| formula | space group | case | theory | total (electronic + ionic) dielectric constant |
|---|---|---|---|---|
| Hf3TiO8 | C2/m | -0.8% biaxial strain in the (001) plane | r2SCAN+D3(BJ) | 55 |